First-principles data

1. bond scission of adsorbed CoCl2 that gives CoCl* and Cl* on cobalt (0001): harmonic transition-state theory on RPBE//rev-vdW-DF2 (remark: it probably has a faster way to split) log10 of the forward rate coefficient in s⁻¹ at 200 °C 9.6, log10 of the forward rate coefficient in s⁻¹ at 300 °C 10.1, log10 of the forward rate coefficient in s⁻¹ at 400 °C 10.5, log10(k_rev/s⁻¹) at 300 °C, per site at unit coverages 8.3, log10 of the probability of reaction per surface impingement from the gas at 300 °C 0.0
2. the reaction Al(CH3CH(CH2)CH3)3I* → Al(CH3CH(CH2)CH3)2I* + CH3CH(CH2)CH3* on Al-terminated Al3Ta(110): harmonic transition-state theory on rev-vdW-DF2 (remark: this method missed its lab check on barriers; only an estimate, as no saddle converged) log10 of the forward rate coefficient in s⁻¹ at 200 °C 5.9, log10 of the forward rate coefficient in s⁻¹ at 300 °C 7.0, log10 of the forward rate coefficient in s⁻¹ at 400 °C 7.7, log10(k_rev/s⁻¹) at 300 °C, per site at unit coverages 3.6